formula  symmetry  functional  result
ilmenite-type O3TiZn  No. 148  GGA-PBEsol  shear modulus (Hill average) 59.68 GPa; Young's modulus (Hill average) 162.1 GPa; elastic constant C11 336.2 GPa; elastic constant C12 173.1 GPa; elastic constant C13 116.6 GPa
hexagonal AlBaSi  No. 187  PET-OMAD-S (machine-learned potential)  shear modulus (Hill average) 35.51 GPa; Young's modulus (Hill average) 84.92 GPa; elastic constant C11 108.4 GPa; elastic constant C12 30.58 GPa; elastic constant C13 21.58 GPa; elastic constant C33 67.76 GPa
GaAl2NP2  P3m1  PET-OMat-S+D3(BJ) (machine-learned potential)  shear modulus (Hill average) 51.17 GPa; Young's modulus (Hill average) 131.3 GPa; elastic constant C11 169.5 GPa; elastic constant C12 58.32 GPa; elastic constant C13 57.40 GPa; elastic constant C33 229.3 GPa
tetragonal HfNi2Si2  No. 139  PET-OMAD-S (machine-learned potential)  shear modulus (Hill average) 68.78 GPa; Young's modulus (Hill average) 182.5 GPa; elastic constant C11 242.5 GPa; elastic constant C12 125.1 GPa; elastic constant C13 148.6 GPa; elastic constant C33 254.6 GPa